Computed values

r²SCAN run on LaNi4B (space group P6/mmm) finished: formation energy = -0.38 eV per atom
r²SCAN run on inverse perovskite Nd3InN finished: formation energy = -1.04 eV per atom
r²SCAN run on Nb3 Ru1 V8 (space group #160) finished: formation energy = -0.07 eV per atom
r²SCAN run on Cr1 Fe3 Ir12 (space group #123) finished: formation energy = -0.12 eV per atom